DFT results

monoclinic Mg2CdZn3O6 (space group Cm), -2.25% uniaxial strain along [001], other dimensions held / PBEsol (remark: without LO-TO splitting) / maximum zone-center phonon frequency (no LO-TO splitting) 591 1/cm
BP (space group P63mc), at 10 GPa / LDA / unit-cell edge length a 3.109 Å / length of lattice vector c 5.163 Å / volumetric mass density 3.211 g/cm^3 / average nearest-neighbour interatomic distance 1.910 Å; vs measured: BP (F-43m) at ambient pressure: density 2.9 g/cm³
rutile molybdenum dioxide / PBEsol / average DOS within approximately ±0.2 eV of the Fermi level 0.453 states/eV per atom / DOS spin polarization near EF 36.95 % / largest on-site spin moment 1.401 Bohr magnetons
monoclinic Na4NiFe2O6 (space group C2/m) / PBE+U / unit-cell edge length a 7.960 Å / cell parameter along the b axis 5.779 Å / length of lattice vector c 7.901 Å / β (conventional cell) 90.10 deg